MnFe2Ni3 (P4/mmm), Cu substituting for Ni (site 3 of 4), 8.33% Cu by r2SCAN -> average DOS within approximately ±0.4 eV of the Fermi level 0.600 states/eV per atom, degree of spin polarisation around EF -31.48 %, M_tot per cell 43.14 Bohr magnetons, maximum site-projected spin moment 3.433 Bohr magnetons
Ta2V3Sn (P63/mmc) by r2SCAN -> average DOS within approximately ±0.4 eV of the Fermi level 1.087 states/eV per atom
RhAgTe4 (P2/m, #10) by r2SCAN+D3(BJ)-ATM -> average DOS within approximately ±0.4 eV of the Fermi level 0.336 states/eV per atom
Sc12ZrAl3 (P4/mmm, #123), neutral Al interstitial, simulation box of 32 atoms by rMS-RPBEl -> average DOS within approximately ±0.4 eV of the Fermi level 1.166 states/eV per atom
CaNi4Si6 (I-42m), Zn substituting for Si (8-fold site), 1 in 18 by HSE06 -> average DOS within approximately ±0.4 eV of the Fermi level 0.264 states/eV per atom
CmCdO2 (P4/mmm, #123) by PBEsol+U (remark: doubtful) -> average DOS within approximately ±0.4 eV of the Fermi level 0.272 states/eV per atom, degree of spin polarisation around EF 5.69 %
La8AsTe4S3 (R-3m, #166), O replacing S, 1 of 6 replaced by r2SCAN -> average DOS within approximately ±0.4 eV of the Fermi level 0.441 states/eV per atom
CaZn3Ga (I4mm, #107) by AM05 -> average DOS within approximately ±0.4 eV of the Fermi level 0.402 states/eV per atom